Computed values

Calculations on a Ga atom (bonded to 5 O; 3.21 Å from the defect) at an O vacancy (charge 0; the missing O was bonded to 2 Ga and 1 Zn; nearest metals Zn at 1.6 Å, Ga at 1.7 Å, Ga at 1.7 Å, Ga at 3.2 Å and Ga at 3.7 Å) in a-Ga-Zn-O (cation ratio Ga:Zn = 5:1) with r2SCAN (remark: such values missed their lab check; a learned potential made the glass) yield a quadrupole coupling C_Q of ⁷¹Ga of 8.8 MHz and a field-gradient asymmetry η of 0.50.

With LAK on r²SCAN geometries, we obtain for a Ga atom (bonded to 4 O; to 5 O without the defect; 2.37 Å from the defect) at an O vacancy holding two H (charge 0; as two H on metals; the missing O was bonded to 3 Ga; nearest metals Ga at 1.9 Å, Ga at 2.3 Å, Ga at 2.4 Å, Ga at 2.9 Å and Ga at 3.0 Å) in amorphous In-Ga oxide (In:Ga = 1:2) (remark: such values missed their lab check; a learned potential made the glass) a quadrupole coupling C_Q of ⁷¹Ga of 30.3 MHz.